[DFT (LDA)] C10H10F6IN2P [#12] (remark: doubtful): hole effective mass (harmonic mean over directions) = 1.741 m0
[DFT (r2SCAN)] PtIn2SnO6 [R3]: electronic DOS in a window of about ±0.2 eV centered on the Fermi energy = 0.408 states/eV per atom
[PET-OMat-S (machine-learned potential)] LuZrBi [#129]: bulk modulus B0 = 64 GPa
[LAK] KSrBi [#129]: median optical transition energy = 2.998 eV
[DD-RSH-CAM] Sr2SeI2 [#166]: calculated VBM–CBM gap = 4.88 eV
[DFT-PBEsol] MgYAu2 [#194]: ΔHf = -0.79 eV atom⁻¹
[DFT-PBEsol] Ni2RuAl4 [#160]: electronic DOS in a window of about ±0.2 eV centered on the Fermi energy = 0.689 states/eV per atom
[DFT-PBEsol] NiPtSe2 [Pnnm], on the lattice of NiPdSe2: electronic DOS in a window of about ±0.2 eV centered on the Fermi energy = 0.566 states/eV per atom
[DFT (r2SCAN)] CaAg2GeS4 [#121], -1.5% strain along the [001] axis, no transverse cell relaxation: E(ε) − E(0) = 1.274 meV atom⁻¹, σ (uniaxial, tension positive) = -1.117 GPa
[DFT-PBEsol] AlAs [Cmcm] (remark: doubtful): mean Fermi velocity ⟨vF⟩ = 5.825 10⁵ m/s
[DFT-PBEsol] AgBC4N4 [#215], under 6 GPa (remark: doubtful): hole effective mass (harmonic mean over directions) = 2.917 m0
[GLLB-SC] Li3TaO4 [#31], under 2.5 GPa (remark: doubtful): hole effective mass (harmonic mean over directions) = 2.494 m0
[hybrid DFT (HSE06)] Bi2AlS4Cl [#12]: calculated VBM–CBM gap = 2.64 eV
[DFT (r2SCAN)] VCrMnGe [F-43m] (remark: doubtful): bulk modulus B0 = 190 GPa
[DFT (r2SCAN)] Co2ZrSi2 [I4/mmm], -3% uniaxial strain along [100], other dimensions held: electronic DOS in a window of about ±0.2 eV centered on the Fermi energy = 0.407 states/eV per atom, E(ε) − E(0) = 13.51 meV atom⁻¹, σ (uniaxial, tension positive) = -11.08 GPa
[DFT-PBEsol] IrCo2PdGa4 [#166] (remark: without LO-TO splitting): highest optical phonon frequency at Γ = 209 1/cm
[DFT (r2SCAN)] SrTa2Sb2O11 [Cm] (remark: doubtful): hole effective mass (harmonic mean over directions) = 7.584 m0
[B1WC] SNF3 [#62]: calculated Eg (direct) = 5.935 eV
[DFT (r2SCAN)] hexagonal Laves phase Mn2Co3Ge: electronic DOS in a window of about ±0.4 eV centered on the Fermi energy = 0.575 states/eV per atom, near-EF spin polarization = -45.22 %, VRH shear modulus G = 60.30 GPa, E_VRH = 158.9 GPa, c11 = 257.9 GPa, c12 = 90.11 GPa
[hybrid DFT (HSE06)] Pd8Li [#139], at the lattice parameters of Pd8Cu: electronic DOS in a window of about ±0.2 eV centered on the Fermi energy = 0.831 states/eV per atom
[vdW-DF-C09] Ir4AgCu [#38] (remark: doubtful: it includes the strain energy of another functional's geometry): ΔHf = 0.35 eV atom⁻¹
[hybrid DFT (HSE06)] IrGa [#166]: calculated VBM–CBM gap = 0.00 eV
[r2SCAN-L] GaO [Imm2]: V/N = 15.5 Å³ per atom
[mBEEF] ScCrW4 [#8], under 6 GPa: calculated VBM–CBM gap = 0.00 eV